{"compound": "SiH2I2* dissociation to SiHI2* and H* on the Co/Si-terminated CoSi(100) surface at a preadsorbed I coverage of 5.1 nm⁻²", "system": "surface cell area 1.17 nm²", "method": "optB88-vdW//rev-vdW-DF2", "remark": "the same calculation in rev-vdW-DF2 missed its lab check on clean surfaces' barriers; the layer rearranges into a higher form than its reference, and a lower one may exist; the search may have missed a lower arrangement of the layer", "reverse activation barrier from the separately adsorbed products [eV]": 0.23}
{"compound": "reaction SiCH3* + H* → CH4* + Si* on Si-terminated tetragonal MoSi2(112) precovered with 14.5 O per nm²", "system": "surface cell area 1.24 nm²", "method": "r²SCAN+rVV10//rev-vdW-DF2", "remark": "the same calculation in rev-vdW-DF2 missed its lab check on clean surfaces' barriers; the surface itself rearranges; the layer rearranges into a higher form than its reference, and a lower one may exist; the layer has a lower arrangement that the search missed; may include a further rebuilding of the surface", "reverse activation barrier from the separately adsorbed products [eV]": 1.61}